DFT results

r2SCAN gives the (331) surface of Heusler Co2TiAl (space group Fm-3m) an E_surf of 2.80 J/m^2.

r2SCAN gives the (310) surface plane of palladium selenide Pd₅Se₂ (space group C2/c) an E_surf of 0.70 J/m^2.

PBEsol gives the (210) surface plane of intermetallic La₄Cu (space group I4/m) an E_surf of 0.86 J/m^2.

r²SCAN+rVV10 gives the (114) surface of CsCdIn3 (space group I4mm) an E_surf of 0.55 J/m^2.